Relaxed structures from a DFT study of CH3CCHCCH2 adsorbed on Al/Cu-terminated θ-CuAl2(101)

They can include metastable forms and reference structures, such as a clean host or a free molecule. Learned potentials proposed many of the starting structures, and made any amorphous part.

A slab (Al48C5Cu24H6), relaxed in rev-vdW-DF2 with the first 30 atoms held:
83
Lattice="12.0884 0 0 -3.0221 11.6434 0 0 0 22.5" pbc="T T F"
Al 3.979 2.763 6
Al 10.023 2.763 6
Al 0.957 6.644 6
Al 7.001 6.644 6
Al -2.065 10.525 6
Al 3.979 10.525 6
Cu 0 1.254 6.348
Cu 6.044 1.254 6.348
Cu 3.022 5.135 6.348
Cu 9.066 5.135 6.348
Cu 0 9.016 6.348
Cu 6.044 9.016 6.348
Al 0.957 3.626 6.696
Al 7.001 3.626 6.696
Al 3.979 7.507 6.696
Al 10.023 7.507 6.696
Al 0.957 11.388 6.696
Al 7.001 11.388 6.696
Al 2.065 1.235 7.896
Al 8.11 1.235 7.896
Al -0.957 5.116 7.896
Al 5.088 5.116 7.896
Al 2.065 8.997 7.896
Al 8.11 8.997 7.896
Cu 3.022 3.607 8.244
Cu 9.066 3.607 8.244
Cu 0 7.488 8.244
Cu 6.044 7.488 8.244
Cu 3.022 11.369 8.244
Cu 9.066 11.369 8.244
Al 5.038 2.08 8.588
Al 11.155 2.094 8.635
Al 2.025 5.951 8.603
Al 8.084 5.952 8.599
Al -0.974 9.838 8.582
Al 5.059 9.838 8.586
Al 6.997 3.55 9.742
Al 3.985 7.458 9.725
Al 10.016 7.464 9.716
Al 0.964 11.321 9.714
Al 7.002 11.322 9.745
Al 0.977 3.612 9.843
Cu 9.043 2.031 10.134
Cu 6.008 5.917 10.124
Cu 2.986 9.783 10.142
Cu 9.036 9.799 10.117
Cu 2.979 2.068 10.184
Cu -0.018 5.917 10.203
Al 0.995 0.429 10.467
Al 7.006 0.469 10.495
Al 3.899 4.442 10.521
Al 9.96 4.412 10.491
Al 6.969 8.289 10.479
Al 0.966 8.186 10.565
Al 11.058 1.882 11.649
Al 5.057 1.988 11.574
Al 8.047 5.948 11.624
Al -1.035 9.699 11.667
Al 5.022 9.75 11.665
Al 1.997 5.886 11.888
Cu 3.058 0.342 11.963
Cu 9.046 0.409 12.03
Cu 6.056 4.309 12.005
Cu 3.054 8.181 12.036
Cu 9.01 8.226 11.995
Cu -0.249 4.195 12.088
Al 1.628 2.417 12.301
Al 7.679 2.497 12.329
Al 4.762 6.473 12.293
Al -1.208 6.727 12.274
Al 1.664 10.234 12.339
Al 7.69 10.301 12.342
C 1.449 4.714 13.45
H 3.403 3.728 13.614
C 2.332 3.616 13.838
C -0.926 5.534 13.848
C 0.214 4.802 14.177
H 9.049 5.158 14.216
H 2.157 3.178 14.832
C 9.976 5.391 14.769
H 0.134 4.142 15.061
H 9.777 6.344 15.29
H 10.129 4.604 15.526

A slab (Al48C5Cu24H6), relaxed in rev-vdW-DF2 with the first 30 atoms held:
83
Lattice="12.0884 0 0 -3.0221 11.6434 0 0 0 22.5" pbc="T T F"
Al 3.979 2.763 6
Al 10.023 2.763 6
Al 0.957 6.644 6
Al 7.001 6.644 6
Al -2.065 10.525 6
Al 3.979 10.525 6
Cu 0 1.254 6.348
Cu 6.044 1.254 6.348
Cu 3.022 5.135 6.348
Cu 9.066 5.135 6.348
Cu 0 9.016 6.348
Cu 6.044 9.016 6.348
Al 0.957 3.626 6.696
Al 7.001 3.626 6.696
Al 3.979 7.507 6.696
Al 10.023 7.507 6.696
Al 0.957 11.388 6.696
Al 7.001 11.388 6.696
Al 2.065 1.235 7.896
Al 8.11 1.235 7.896
Al -0.957 5.116 7.896
Al 5.088 5.116 7.896
Al 2.065 8.997 7.896
Al 8.11 8.997 7.896
Cu 3.022 3.607 8.244
Cu 9.066 3.607 8.244
Cu 0 7.488 8.244
Cu 6.044 7.488 8.244
Cu 3.022 11.369 8.244
Cu 9.066 11.369 8.244
Al 5.038 2.068 8.589
Al 11.125 2.082 8.605
Al 2.037 5.964 8.594
Al 8.087 5.958 8.614
Al -0.986 9.835 8.572
Al 5.056 9.834 8.586
Al 0.992 3.603 9.727
Al 3.991 7.443 9.748
Al 10.037 7.485 9.733
Al 0.985 11.287 9.702
Al 6.989 3.545 9.752
Al 6.999 11.331 9.753
Cu 9.028 2.031 10.135
Cu 5.997 5.899 10.141
Cu 2.999 9.777 10.139
Cu 9.025 9.803 10.128
Cu 2.987 2.029 10.174
Cu -0.038 5.932 10.152
Al 0.986 0.432 10.496
Al 6.991 0.468 10.495
Al 9.969 4.393 10.485
Al 0.99 8.166 10.543
Al 6.969 8.264 10.491
Al 3.878 4.385 10.572
Al 11.038 1.927 11.63
Al 5.035 1.964 11.608
Al -1.027 9.676 11.64
Al 7.997 5.902 11.701
Al 5.019 9.75 11.662
Cu 3.079 0.295 11.923
Cu -0.086 4.211 11.909
Al 1.967 5.834 11.87
Cu 9.047 0.408 12.028
Cu 6.041 4.28 12.02
Cu 3.063 8.16 12.032
Cu 9.008 8.208 12.003
Al 1.635 2.44 12.282
Al 7.669 2.483 12.334
Al 4.693 6.382 12.338
Al -1.428 6.472 12.296
Al 1.664 10.193 12.348
Al 7.677 10.281 12.343
C 0.909 5.171 13.483
C -0.157 6.108 13.902
H 0.168 7.171 13.919
C 2.02 3.013 14.136
C 1.492 4.244 14.424
H 3.8 1.985 14.773
H -0.67 5.866 14.846
C 2.787 2.222 15.149
H 2.313 1.247 15.352
H 1.547 4.605 15.468
H 2.897 2.761 16.105

A slab (Al48C5Cu24H6), relaxed in rev-vdW-DF2 with the first 30 atoms held:
83
Lattice="12.0884 0 0 -3.0221 11.6434 0 0 0 22.5" pbc="T T F"
Al 3.979 2.763 6
Al 10.023 2.763 6
Al 0.957 6.644 6
Al 7.001 6.644 6
Al -2.065 10.525 6
Al 3.979 10.525 6
Cu 0 1.254 6.348
Cu 6.044 1.254 6.348
Cu 3.022 5.135 6.348
Cu 9.066 5.135 6.348
Cu 0 9.016 6.348
Cu 6.044 9.016 6.348
Al 0.957 3.626 6.696
Al 7.001 3.626 6.696
Al 3.979 7.507 6.696
Al 10.023 7.507 6.696
Al 0.957 11.388 6.696
Al 7.001 11.388 6.696
Al 2.065 1.235 7.896
Al 8.11 1.235 7.896
Al -0.957 5.116 7.896
Al 5.088 5.116 7.896
Al 2.065 8.997 7.896
Al 8.11 8.997 7.896
Cu 3.022 3.607 8.244
Cu 9.066 3.607 8.244
Cu 0 7.488 8.244
Cu 6.044 7.488 8.244
Cu 3.022 11.369 8.244
Cu 9.066 11.369 8.244
Al 5.074 2.071 8.619
Al 11.107 2.092 8.599
Al 2.045 5.959 8.586
Al 8.087 5.954 8.583
Al -0.98 9.844 8.574
Al 5.05 9.844 8.566
Al 6.996 3.566 9.749
Al 3.992 7.467 9.732
Al 10.006 7.472 9.707
Al 0.974 11.303 9.724
Al 6.997 11.332 9.682
Al 0.953 3.581 9.8
Cu 6.035 5.938 10.125
Cu 3.003 9.799 10.121
Cu 9.041 9.816 10.144
Cu 3.024 2.043 10.154
Cu 9.078 2.083 10.223
Cu -0.024 5.924 10.158
Al 0.945 0.47 10.539
Al 6.965 0.54 10.511
Al 3.992 4.392 10.513
Al 10.076 4.408 10.478
Al 0.958 8.281 10.486
Al 6.98 8.291 10.488
Al 2.07 5.941 11.57
Al 8.083 5.946 11.639
Al 5.113 2.065 11.716
Al -0.999 9.739 11.659
Al 4.995 9.713 11.664
Al 11.045 1.805 11.822
Cu 8.995 0.322 11.904
Cu 3.125 0.36 11.973
Cu 6.066 4.356 12.012
Cu 3.034 8.191 12.024
Cu 9.024 8.232 12.027
Al 1.76 2.403 12.231
Cu 0.022 4.508 12.154
Al 8.2 3.206 12.34
Al 4.735 6.466 12.323
Al -1.207 6.73 12.275
Al 7.69 10.323 12.327
Al 1.734 10.277 12.351
C 10.851 2.963 13.448
C 1.193 3.572 13.712
C 9.46 3.098 13.94
C -0.174 3.637 14.099
H 3.166 4.432 14.107
H 9.129 2.159 14.421
H 9.3 3.932 14.647
C 2.22 4.205 14.622
H -0.418 4.245 14.988
H 1.848 5.137 15.082
H 2.469 3.505 15.439

A slab (Al48C5Cu24H6), relaxed in rev-vdW-DF2 with the first 30 atoms held:
83
Lattice="12.0884 0 0 -3.0221 11.6434 0 0 0 22.5" pbc="T T F"
Al 3.979 2.763 6
Al 10.023 2.763 6
Al 0.957 6.644 6
Al 7.001 6.644 6
Al -2.065 10.525 6
Al 3.979 10.525 6
Cu 0 1.254 6.348
Cu 6.044 1.254 6.348
Cu 3.022 5.135 6.348
Cu 9.066 5.135 6.348
Cu 0 9.016 6.348
Cu 6.044 9.016 6.348
Al 0.957 3.626 6.696
Al 7.001 3.626 6.696
Al 3.979 7.507 6.696
Al 10.023 7.507 6.696
Al 0.957 11.388 6.696
Al 7.001 11.388 6.696
Al 2.065 1.235 7.896
Al 8.11 1.235 7.896
Al -0.957 5.116 7.896
Al 5.088 5.116 7.896
Al 2.065 8.997 7.896
Al 8.11 8.997 7.896
Cu 3.022 3.607 8.244
Cu 9.066 3.607 8.244
Cu 0 7.488 8.244
Cu 6.044 7.488 8.244
Cu 3.022 11.369 8.244
Cu 9.066 11.369 8.244
Al 5.077 2.082 8.607
Al 11.09 2.064 8.607
Al 2.046 5.958 8.58
Al 8.1 5.972 8.586
Al -0.992 9.847 8.584
Al 5.102 9.865 8.6
Al 0.96 3.568 9.718
Al 7.013 3.587 9.712
Al 3.972 7.458 9.73
Al 0.958 11.313 9.748
Al 10.045 7.438 9.752
Al 7.048 11.333 9.843
Cu 3 2.033 10.131
Cu -0.024 5.911 10.132
Cu 6.008 5.932 10.104
Cu 3.013 9.813 10.145
Cu 9.07 2.011 10.238
Cu 9.054 9.801 10.167
Al 7.04 8.193 10.431
Al 10.042 4.3 10.548
Al 3.937 4.406 10.47
Al 0.953 8.256 10.496
Al 7.059 0.479 10.56
Al 0.846 0.564 10.564
Al 5.059 2.03 11.633
Al 5.04 9.649 11.617
Al -1.002 9.768 11.612
Al 8.033 5.829 11.652
Al 2.004 5.888 11.661
Al 11.037 2.07 11.946
Cu 3.034 0.438 12.007
Cu 0.056 4.325 12.023
Cu 5.966 4.357 11.951
Cu 9.131 8.1 12.013
Cu 3.004 8.184 12.022
Cu 9.165 0.252 12.168
Al 7.791 2.799 12.247
Al 1.741 2.605 12.29
Al -1.348 6.34 12.349
Al 4.677 6.44 12.319
Al 1.638 10.275 12.338
Al 7.609 9.947 12.366
C 10.463 1.228 13.712
H 0.227 0.031 13.769
C 8.128 2.167 14.092
C 11.605 0.541 14.442
C 9.317 1.424 14.45
H 6.246 2.923 14.803
H 0.111 1.301 14.982
C 7.153 2.352 15.017
H 8.225 11.453 15.187
H 9.301 0.996 15.472
H 7.241 1.94 16.031
